Computed values

r²SCAN ΔSCF on r²SCAN+rVV10 geometries run on monoclinic HfO2(-111) fluorinated to 18.3 F atoms/nm², surface Hf atom (bonded to 5 F and O, and to O of the adsorbate; 0.8 Å below the adsorbate-free surface's top heavy atom) beside intact adsorbed acetylacetone (enol), surface coverage 0.76 nm⁻² (remark: its lab check passed, but had no case like this; the surface is metastable, as it has a lower form; a bond of the surface opens; less sure for a transition metal in a compound) finished: core-level Hf 4f7/2 binding-energy shift (relative to the substrate's own line) = 1.84 eV, initial-state part of the Hf 4f7/2 shift (relative to the substrate's own line) = 1.44 eV, final-state (screening) part of the Hf 4f7/2 shift (relative to the substrate's own line) = 0.40 eV